| Compound | Symmetry | Method | net magnetic moment μ [μB/atom] |
|---|---|---|---|
| BaAg<sub>2</sub>SiSe<sub>4</sub> | P3<sub>1</sub>21 | r2SCAN+rVV10 | 0.0 |